DFT results

FrCuCrTe3 in P21/m by HSE06 hybrid DFT -> computed band gap 0.0 eV
rhombohedral NaRhSeS in R3m by r²SCAN shifted to the HSE06 gap -> refractive index at long wavelengths 3.08, electronic permittivity 9.50, refractive index at 589 nm 3.98, birefringence at long wavelengths 0.511, birefringence at 589 nm 0.693, onset of direct absorption at 1 per μm 1.96 eV
cubic PdPtCuSn in F-43m by r2SCAN meta-GGA -> interband ε2 (3 eV) 4.7, interband ε2 (5 eV) 6.0
triclinic SnP<sub>15</sub> in P-1 by r²SCAN+rVV10 -> volume 21 Å³/atom
tetragonal Ca<sub>2</sub>NiPt<sub>3</sub>Al<sub>4</sub> in P-4m2 by r2SCAN meta-GGA -> mean Bader basin volume (Ca) 13.4 Å³, mean Bader basin volume (Ni) 19.9 Å³, mean Bader basin volume (Pt) 34.9 Å³, mean Bader basin volume (Al) 7.7 Å³
monoclinic La<sub>3</sub>Pd<sub>4</sub>Zn<sub>2</sub> in C2/m by r2SCAN meta-GGA -> plasma frequency 3.04 eV, rms Fermi velocity 3.66 ×10⁵ m/s, resistivity times mean free path 20.9 ×10⁻¹⁶ Ω m², lowest plasma frequency 2.62 eV, highest plasma frequency 3.53 eV, resistivity times mean free path along best axis 16.9 ×10⁻¹⁶ Ω m²
rhombohedral K<sub>2</sub>TlLaI<sub>6</sub> in R3 by r²SCAN+rVV10 -> energy above hull 66 meV/atom, cohesive energy 3.20 eV/atom, density 4.13 g/cm³, formation energy with spin-orbit coupling -1.454 eV/atom
ZnNiVO4 in Imma by HSE06 hybrid DFT -> computed least direct gap 2.72 eV